DFT results

Compound	Symmetry	Case	Theory	Remark	Result	measured
α-TiNBr	-	-	r²SCAN+rVV10	-	density 4.30 g/cm³; energy above competing phases -47 meV/atom; cohesive energy 5.37 eV/atom	-
Ca2Pt7GaP3	I-4m2	(116) surface	DFT (r2SCAN)	-	surface energy 1.0 J/m²	-
Zr3O3N2	Cmcm	(023) surface	r²SCAN+rVV10	-	surface energy 1.4 J/m²	-
HfSi2O6	C2/c, no. 15	-	hybrid DFT (HSE06)	-	theoretical band gap 7.5 eV	-
NaCl-type InP	-	oxygen at an interstitial site	DFT (r2SCAN)	sensitive to the k-mesh	binding energy of one added O atom 2.23 eV	-
Ca2Ge3O8	C2/m, no. 12	-	the study of doping limits (r²SCAN, against HSE06's band edges)	-	p-type doping limit above the valence-band top 1.05 eV	-
Y4O4S3	Amm2, no. 38	-	DFT (r2SCAN)	-	density 4.60 g/cm³; energy above competing phases 28 meV/atom; cohesive energy 6.49 eV/atom	-
AcSn5	P6/mmm, no. 191	-	DFT (r2SCAN)	-	volume 29 Å³ per atom	-
cassiterite (SnO2)	-	-	r²SCAN+rVV10	-	density 6.94 g/cm³; energy above competing phases -544 meV/atom; cohesive energy 4.96 eV/atom	density 6.99 g/cm³, cohesive energy 1381.1 kJ/mol (atomisation enthalpy at 298 K)
CdSO4	Cmcm, no. 63	-	HSE06 with spin-orbit coupling	-	theoretical band gap 5.0 eV	-
AgHg2GaS4	I-42m	interstitial Li	the study of a defect (r²SCAN, against HSE06's band edges)	-	defect's formation energy in mid-gap, under the growth that favours it 0.22 eV; interstitial's formation energy in mid-gap, from its element -2.03 eV	-
Lu3Ga5O12	Ia-3d	-	hybrid DFT (HSE06)	-	net moment 0.0 μB per atom	-
BiSb3S6	P21/m, no. 11	-	DFT (r2SCAN)	-	electronic permittivity by r2SCAN 11.59	-
LaSbO4	P21/c	-	DFT (r2SCAN)	-	electronic permittivity by r2SCAN 4.16	-
Ag2In2Te3S	C2, no. 5	-	HSE06+D3	-	volume 30 Å³ per atom	-
Ba2B10O17	P-1	-	hybrid DFT (HSE06)	-	theoretical band gap 7.6 eV	-